Calculated properties

Within PBEsol on HSE06 geometries, the Oᵢ defect in α-quartz silica in P3₂21, #154 (charge state +1, total spin 1/2, approximate point group C1) is found to have a total spin population on the O atoms of 1.00 electrons and a total spin population on the Si atoms of 0.00 electrons.
The V_Zn defect in wurtzite zinc oxide in P6₃mc, #186 (spin-1/2 center with charge -1, near-Cs symmetry) was studied in DD-PBE0 on HSE06 geometries, where its total spin population on the O atoms equals 0.98 electrons and its total spin population on the Zn atoms equals 0.02 electrons.
Within PBEsol on HSE06 geometries, the Ti_Zr defect in monoclinic zirconia (-2 charge state, S = 1, near-C1 symmetry) is found to have a total spin population on the O atoms of 0.33 electrons, a total spin population on the Ti atoms of 1.30 electrons and a total spin population on the Zr atoms of 0.37 electrons.